First-principles data

Compound  Symmetry  Case  Method  Result
GeSiS2Se2  C2  +1% uniaxial strain along [001]  LDA  directionally averaged hole effective mass (harmonic mean) 0.980 mₑ; E(ε) − E(0) 0.142 meV atom⁻¹; uniaxial tensile stress (negative in compression) 0.249 GPa
Ni4Al3In  Im-3m  -  LDA  electronic density of states near the Fermi level (within about 0.2 eV) 0.430 states/eV per atom
P2TeO8  C2/m  -  MACE-MPA-0+D3(BJ) (machine-learned potential)  lowest optical phonon frequency at Γ (imaginary shown as negative) -70.92 cm^-1
PtNiAl3  P3m1  +3% biaxial strain in the (0001) plane, other dimensions held  PBE  electronic density of states near the Fermi level (within about 0.2 eV) 0.229 states/eV per atom; E(ε) − E(0) 25.46 meV atom⁻¹; average in-plane stress (σxx + σyy)/2 (tensile > 0) 8.444 GPa
CO2  C222_1  -  HSEsol  calculated minimum direct band gap 9.103 eV
LiAsF6  R-3  -3% uniaxial strain along [11-20], other dimensions held  LDA  calculated minimum direct band gap 4.860 eV
Zr3Mo2N5  R-3m  -0.5% biaxial strain in the (0001) plane  PBEsol  unit-cell parameter a 3.152 Å; c 38.07 Å; density ρ 8.147 g/cm3; average nearest-neighbor distance ⟨dNN⟩ 2.209 Å; distance from molybdenum to the closest atom in its first coordination shell 2.189 Å; longest Mo–X distance (X = first-shell neighbor) 2.190 Å
AlGe2TaO6  P4/mmm  -  PBEsol  CBM effective mass 0.24 mₑ
ordered Ga0.75Al0.25P  Pmm2  -2% uniaxial strain along [001]  PBE+D3(BJ)  CBM effective mass 0.31 mₑ
AlGa3O6  R3  -  PET-OMAD-S (machine-learned potential)  volume 9.4 Å^3/atom
Pd2CrNiO4  P2/m  -  optB88-vdW  magnetization M 0.48 μB/atom
HfSeTe  -  two-dimensional crystal, +1.2% biaxial strain in its plane  RPBE  electron affinity (EA) 4.53 eV
Sr2MgWO6  I4/m  -  PBEsol  enthalpy of formation -2.87 eV/atom
RhCo  R-3m  -  PET-OMat-S (machine-learned potential)  volume 12.7 Å^3/atom
Ga4Sb3P  P-43m  -  PET-OMAD-S (machine-learned potential)  volume 26.2 Å^3/atom
NaLiClBr  R3m  -2.25% uniaxial strain along [0001], other dimensions held  PBE  average nearest-neighbor distance ⟨dNN⟩ 2.724 Å; distance from sodium to the closest atom in its first coordination shell 2.795 Å; longest Na–X distance (X = first-shell neighbor) 2.930 Å